reaction Rh(C2H4)2(Cp)* → Rh(C2H4)(Cp)* + C2H4* on Rh(111) precovered with 10.2 O per nm², 1.57 nm² surface supercell by rev-vdW-DF2 (remark: this method missed its lab check on clean surfaces' barriers; it binds differently on the clean surface) → transition-state energy relative to that on the clean surface, both referenced to the gas phase -0.87 eV